[GGA-PBEsol] Mo₄NbN₃ (C2/m): ω_log = 19.1 meV, λ_L (clean limit) = 78 nm, clean-limit coherence length = 9 nm, relative spread of the superconducting gap Δ_k across the Fermi surface = 37 %, electron–phonon coupling constant times mean square phonon energy = 1061 meV²
[Boltzmann equation in r²SCAN+U] W₃Ni₂Cs₂O₁₂ (P2₁3), temperature: 300 (remark: without scattering by spins): κ_l,avg (300 K, phonon BTE, r2SCAN+U) = 0.78 W m-1 K-1, lattice thermal conductivity along the least conductive direction at 300 K (BTE, r2SCAN+U) = 0.78 W m-1 K-1, κ_lat anisotropy ratio (max/min) at 300 K from BTE calculations using r2SCAN with a Hubbard U correction = 1.00
[HSE] BeMgSiO₄ (R3): calculated lowest direct bandgap = 6.97 eV
[DD-r²SCANH with spin-orbit coupling] Pt₂Fe₆LaNaSb₂₄ (R3̄): calculated band gap = 0.66 eV
[strained cells' levels (r²SCAN, without spin-orbit coupling)] TlCuZrSe3 (Cmcm), temperature: 900, bands: hse06, carriers: holes, doping: 19: hole deformation potential = 2.4 eV
[Boltzmann equation in r²SCAN] Cd₂Mg₈SeS₉ (P3m1), temperature: 300: average lattice thermal conductivity at 300 K from the Boltzmann transport equation with r2SCAN = 11.04 W m-1 K-1, r2SCAN phonon thermal conductivity κ_ph in the direction of poorest heat conduction at 300 K = 2.89 W m-1 K-1, ratio of the largest to the smallest principal lattice thermal conductivity at 300 K calculated with r2SCAN = 5.2, mean phonon Γ/ω (r2SCAN, 300 K) = 1.0 %, off-diagonal share of the lattice thermal conductivity at 300 K from r2SCAN Boltzmann transport = 2.00 %
[perturbation theory (r²SCAN)] PbS5 (P21/m), temperature: 300, bands: hse06, carriers: holes, doping: 19: high-frequency dielectric constant used as input to AMSET = 9.5
[strained cells' stresses (r²SCAN+rVV10)] CdHg₂MgSe₄ (I4̄2m): input longitudinal modulus for the AMSET calculation = 71 GPa
[Boltzmann equation in PET-MAD, on a structure that the potential relaxed and DFT didn't] NaAsS₂ (C2/c), temperature: 300: average phonon thermal conductivity at 300 K from Boltzmann transport with an ML potential = 0.71 W m-1 K-1, largest eigenvalue of the κ_l tensor at 300 K (MLIP + BTE) = 0.77 W m-1 K-1, min. principal κ_L (300 K, BTE, MLIP) = 0.62 W m-1 K-1, max-to-min anisotropy ratio of the phonon thermal conductivity at 300 K from BTE calculations with a machine-learned force field = 1.25, Tr(κ_L)/3 of the isotope-pure crystal at 300 K from the phonon Boltzmann equation with an ML interatomic potential = 0.71 W m-1 K-1, average phonon linewidth as a percentage of frequency at 300 K from a BTE calculation with a machine learning potential (MLP) = 4.72 %
[r²SCAN] technetium trioxide (Pm3̄m): E_f = -1.45 eV per atom
[TASK] TiS3 (P21/m): calculated band gap = 0.74 eV; vs experiment: band gap = 1.3 eV
[HSE] SnRaO₃ (Pm3̄m): calculated lowest direct bandgap = 2.34 eV, calculated energy gap including spin-orbit interaction = 2.12 eV, theoretical density = 9.01 g/cm^3, energy relative to the most stable decomposition products = -19 meV/atom